crystal, symmetry, functional, remark, result
SrMg9Ga3, "C2/m, no. 12", r2SCAN, -, Vzz(Sr) -2.59 ×10²¹ V/m²; EFG asymmetry (Sr) 0.15; absolute value of the nuclear quadrupole coupling constant of strontium 19.1 MHz; highest Sr NQR frequency 3.18 MHz
RbIrPbH6, "P3m1, no. 156", r2SCAN, -, computed minimum direct energy gap 2.52 eV; bandgap calculated with spin–orbit coupling (SOC) 2.10 eV
Zr3TaZn8, "R3m, no. 160", r2SCAN, "metallic, and in good metals electrons carry most of the heat", ratio of bulk modulus to shear modulus 1.60; longitudinal speed of sound 5.22 km s⁻¹; S-wave velocity VS 3.05 km s⁻¹; average elastic wave velocity vm 3.38 km s⁻¹; TD 399 K; minimum lattice thermal conductivity κ_min 0.99 W m⁻¹ K⁻¹
Tl2CeAs2O6, C2/m, r²SCAN+rVV10, -, hole effective mass at 6° from the normal to the ab plane 0.53 m0; effective mass of holes in the b direction 1.1 m0; effective mass of holes at 6° to the a-axis 2.7 m0
Ca2InAlF8, "P2/m, no. 10", r2SCAN, -, electron effective mass 0.84 m0
SrCPH6I3, "Pm, no. 6", r²SCAN shifted to the HSE06 gap, -, direct absorption edge (α = 1 μm⁻¹) 5.06 eV; computed E_onset − Eg 0.41 eV; direct absorption edge (α = 10 μm⁻¹) 5.42 eV; α_dir(589 nm) 0.00 per μm; theoretical maximum power conversion efficiency of a 0.5 μm thick solar cell from direct absorption 0.0 %
Cs2Pt3USe6, "Fmmm, no. 69", r²SCAN+rVV10, -, shear modulus 13.4 GPa; Young's modulus E 34.7 GPa; Poisson coefficient 0.30; volumetric mass density 7.53 g/cm3; bulk modulus 25.3 GPa; universal elastic anisotropy index 0.83
Cs2LiCmI6, "Fm-3m, no. 225", r²SCAN+rVV10, -, formation enthalpy -1.63 eV/atom